Computed values

transition-state theory on HSE06-D3(BJ)//r²SCAN+rVV10 with a CCSD(T) cluster correction gives the etch step (*O)3SiF + H2O(g) → (*O)2SiF(OH) + *OH (H2O breaking the Si-O back bond; biaxially strained by -2%) on α-cristobalite SiO2(101) at a single-silanol coverage of 4.9 groups/nm² (1.57 nm² cell) (remark: r2SCAN+rVV10 missed its lab check on barriers; a higher saddle may lie on the way) a log10 of the elementary-step rate per free surface site in s⁻¹ from the gas at p = 1 Torr and T = 25 °C of -21.0, a log10 of the elementary-step rate per free surface site in s⁻¹ from the gas at p = 1 Torr and T = 250 °C of -11.2, a log10 of the elementary-step rate per free surface site in s⁻¹ from the gas at p = 1 Torr and T = 600 °C of -5.9, a log10 of the rate constant in s⁻¹ for reaction from the adsorbed state at 25 °C of -20.7, a log10 of the rate constant in s⁻¹ for reaction from the adsorbed state at 250 °C of -6.8 and a log10 of the rate constant in s⁻¹ for reaction from the adsorbed state at 600 °C of 0.6. rev-vdW-DF2 predicts that Al(CH3)Cl2 on the (001) face of Al/Cu-terminated η2-CuAl in the b < c < a setting has a shortest interfacial Al–Cu bond, adsorbate Al to surface Cu of 2.38 angstrom, a shortest Al(adsorbate)–Al(surface) bond length of 3.05 angstrom, a shortest interfacial Cl–Al bond, adsorbate Cl to surface Al of 2.36 angstrom, an adsorbate Al–C bond length of 1.96 angstrom, an adsorbate C–H bond length of 1.10 angstrom and an adsorbate Al–Cl bond length of 2.35 angstrom.